Computed values

The reaction O-[C5H13O2Si]* + MoF6 → O-MoF5* + [C5H13O2Si]F at a full inhibitor layer of trimethoxy(propyl)silane (bound by Si(nPr)(OMe)3 + H* → SiC5H13O2* + CH4O; 2.8 per nm²) on amorphous SiO2 with 4.1 OH per nm² (1.45 nm² cell, gas at 10 Pa) was studied in transition-state theory on optB88-vdW//r2SCAN+rVV10 (remark: not checked against measurements; an unconfirmed saddle; one patch of a glass that a learned potential made; the slab has a lower form; with estimated vibrations), where its Arrhenius activation energy of the reaction from the adsorbed state (400 °C) equals 1.43 eV, its log10 of the rate constant of the reaction from the adsorbed state in s⁻¹ (400 °C) equals 1.6, its log10 of the reverse rate constant in s⁻¹ (400 °C) equals 4.3 and its log10 of the reaction probability per collision (400 °C) equals -11.9.
The reaction N-H* + MoCl5 → N-MoCl4* + HCl at a full inhibitor layer of butanoic acid (bound by nPrCOOH + NH2* → C4H7O2* + NH3; 4.3 per nm²) on amorphous Si3N4 film surface with NH2 and NH site densities of 4.3 and 4.3 nm⁻², respectively (at a gas pressure of 10 Pa, in a 1.16 nm² simulation cell) was studied in transition-state theory on r2SCAN+rVV10 (remark: not checked against measurements; from a constrained structure, not a true saddle; its edge-sharing tetrahedra may be unusually reactive; its electronic state is in doubt; one patch of a glass that a learned potential made; the slab has a lower form; with estimated vibrations), where its Arrhenius activation energy of the reaction from the adsorbed state (400 °C) equals 1.81 eV, its log10 of the prefactor of the reaction from the adsorbed state in s⁻¹ (400 °C) equals 10.7 and its log10 of the rate constant of the reaction from the adsorbed state in s⁻¹ (400 °C) equals -2.9.